Within r²SCAN+rVV10, the reaction O-Zr(NEtMe)2(OH)* + H2O → O-Zr(NEtMe)(OH)2* + HNEtMe (co-reactant's ligand exchange; following O-H* + Zr(NEtMe)4 → O-Zr(NEtMe)3* + HNEtMe and then O-Zr(NEtMe)3* + H2O → O-Zr(NEtMe)2(OH)* + HNEtMe; the grafted Zr is bonded to one O and one OH of the surface) on α-cristobalite SiO2(101) at a hydroxyl coverage of 4.9 nm⁻² (one OH per silanol Si) (simulation box cross-sectional area: 1.63 nm2) is found to have an E_HOMO (slab, vs. vacuum, before reaction) of -5.06 eV, a position of the initial slab's lowest empty electronic state relative to E_vac of -1.35 eV and a change in outward dipole moment per cell from the initial surface to the transition state of 0.46 e Å.
The etch step (*Si)Si(OH)3 + HF(g) → *SiH + SiF(OH)3(g) (HF breaking the last Si-Si back bond; once the site has reacted with 2 H2O) on (110)-oriented silicon in which every top surface atom carries one H atom (simulation box with 1.25 nm² in-plane area) was studied in r²SCAN+rVV10 (remark: its k-points omit Γ, so the gap may be too wide), where its HOMO level of the slab before the etch step (E_vac = 0) equals -5.21 eV and its lowest unoccupied orbital energy of the initial slab on the absolute vacuum scale equals -3.14 eV.
Within r²SCAN+rVV10, the etch step Cl2(g) → Cl (on a further Ge) + Cl (on a further Si), with the surface's Ge-Si parted (the first reaction of Cl2 near the Si-Ge dimer bond of (*GeH)(*Si)2SiH) on Si0.5Ge0.5(100)-(2×1):H (one H per dimer atom) (at a site with one Si that starts bonded to H at 1.49, Si at 2.35, Si at 2.36 and Ge at 2.46 Å, 1.22 nm² cell) (remark: its k-points omit Γ, so the gap may be too wide; one random arrangement of the alloy) is found to have a HOMO level of the slab before the etch step (E_vac = 0) of -5.06 eV and a lowest unoccupied orbital energy of the initial slab on the absolute vacuum scale of -3.38 eV.